Computed values

| crystal | symmetry | functional | result |
|---|---|---|---|
| Bi1 Tl1 | Pm-3m | RPBE | density of states within about 0.2 eV of the Fermi energy 0.545 states/eV per atom; mean magnitude of the group velocity on the Fermi surface 11.68 10⁵ m/s |
| ordered W<sub>0.5</sub>Mo<sub>0.5</sub>O<sub>2</sub> | P2/c | GGA-PBE | theoretical density 8.554 g/cc; average nearest-neighbor distance 2.004 Å; a-axis lattice constant 4.895 Å; b lattice parameter 5.719 Å; c-axis length 4.768 Å; angle β between the conventional lattice vectors a and c 90.21 degrees |
| F6 Ni1 Zr1 | Fm-3m | MS2 | net spin moment 0.25 μ_B/atom |
| SiGe3 | Cmcm | GFN1-xTB (tight binding) | atomic volume 23.7 Å³ per atom |